(100)-oriented intermetallic SrScSn surface (space group P4/nmm), 11.9 Å thick film | MS1 | electron work function 3.21 eV
CsSnGaF6 (space group P1), neutral H interstitial, 27-atom cell, from the pure elements | SevenNet-l3i5 (machine-learned potential) | E_f 1.16 eV